DFT results

amorphous InGaZnO4 of low density (5.53 g/cm³), In atom (bonded to 6 O; to 5 O without the defect; 2.70 Å from the defect) at interstitial H (charge -1; as a hydroxyl; nearest metals In at 2.5 Å, In at 2.7 Å, Zn at 2.7 Å, In at 2.7 Å and In at 2.9 Å) by LAK on r²SCAN geometries (remark: such values missed their lab check, which had only other elements; a learned potential made the glass; metals trap two of the electrons, and in HSE06 such forms are almost never as stable as charge +1; includes a lasting rearrangement of the glass) → C_Q(¹¹⁵In) -200 MHz
clean Ru(0001), 1,3-diisopropylimidazol-2-ylidene adsorbed, 1.01 nm² cell by r²SCAN+rVV10 (remark: crowded by its periodic images) → shortest adsorbate–surface N–Ru distance (N of the adsorbate, Ru of the surface) 2.07 Å, shortest adsorbate–surface C–Ru distance (C of the adsorbate, Ru of the surface) 2.13 Å, maximum C-N bond elongation upon adsorption 8 %, net molecular charge in the adsorbed state (Bader partitioning) -0.58 e